First-principles data

compound; symmetry; case; theory; remark; surface energy [J/m²]
Gd-Zn compound Gd2Zn17; R-3m; (10-11)-oriented surface; DFT-r2SCAN; -; 1.3
Sr4Ir6O19 (strontium iridium oxide); I23; (111)-oriented surface; DFT-r2SCAN; -; 1.2
(11-1) Ba7Sr8TaO32 surface; P1; -; DFT-r2SCAN; may be polar; 0.4
Ir2In3; P-3m1; (11-20) surface; DFT-r2SCAN; -; 1.2
CuNiMnO4 (copper nickel manganese oxide); P4_122; (211)-oriented surface; r2SCAN+U; may be polar; 1.4
ZrBe8Sn7As16 (zirconium beryllium tin arsenide); I-4; (103)-oriented surface; DFT-r2SCAN; may be polar; 0.9
AgCdAlTe3 (silver cadmium aluminum telluride); I-42d; (001)-oriented surface; r2SCAN+rVV10; -; 0.4
TmWC2 (thulium tungsten carbide); Pnma; (103)-oriented surface; DFT-r2SCAN; -; 2.1
(0001) Ni8Tl7Na8SbF48 surface; P3; -; DFT-r2SCAN; perhaps lowered by a distortion; 0.3
NdNi6Ge4 (neodymium nickel germanide); P-6m2; (10-11)-oriented surface, spin-unpolarized; DFT-r2SCAN; -; 1.5
(100) ErPO4 surface; I4_1/amd; -; DFT-r2SCAN; -; 0.8
(100) CrBa24Si7O40 surface; I-4m2; -; DFT-r2SCAN; may be polar; 1.0
CaPt3P (calcium platinum phosphide); P4/nmm; (100)-oriented surface; DFT-r2SCAN; -; 1.2
Ho3Co4Ga4; I-43m; (211) surface, no spin; DFT-r2SCAN; -; 1.7
(100) ZnBaPF surface; P4/nmm; -; DFT-r2SCAN; -; 0.7
Y3GaC (yttrium gallium carbide); Pm-3m; (100)-oriented surface; DFT-r2SCAN; -; 1.2
Mg-Zn-Ga compound Mg3Zn3Ga8; Immm; (012)-oriented surface; DFT-r2SCAN; perhaps lowered by a distortion; 0.7
SnIrSe (tin iridium selenide); P2_1/c; (010)-oriented surface; r2SCAN+rVV10; -; 1.4
Zr3Ge (zirconium germanide); P4_2/n; (101)-oriented surface; r2SCAN+rVV10; -; 2.0
Ni-Cu compound NiCu2; P-3m1; (01-12)-oriented surface; DFT-r2SCAN; -; 2.0
Nb36PtSi23 (niobium platinum silicide); Pmm2; (111)-oriented surface; DFT-r2SCAN; -; 2.4
TeSO4; Cc; (021) surface; DFT-r2SCAN; -; 0.5
Hf2GaN; P63/mmc; (10-10) surface; DFT-r2SCAN; -; 1.7
Cs2TaNiSe4 (cesium tantalum nickel selenide); C2/c; (10-1)-oriented surface; r2SCAN+rVV10; -; 0.2